Task: estimate the HSE06 result for a (110)-oriented surface of intermetallic Cs4KAu5 (space group #123) (11.7 Å film).
Answer: calculated E_g 1.04 eV